{"compound": "thermal ALD of HfSi on Si-terminated HfSi(210) (axes b < c < a) from Hf(N(CH3)2)3Cp, then SiH3N(CH3)2", "system": "doses: 10 Pa for 2 s then 100 Pa for 10 s, with 5 s purges", "method": "a mean-field microkinetic model on RPBE//rev-vdW-DF2 (worse than guessing on published processes)", "remark": "this model missed its lab check; the model has no sink for the precursor's carbon, so any that stays limits growth; no growth of HfSi; that may be false, as this functional puts deposition too far uphill", "net growth per cycle (GPC) of Hf at 400 °C [atoms/nm²]": 0.00, "net growth per cycle (GPC) of Si at 400 °C [atoms/nm²]": 0.00}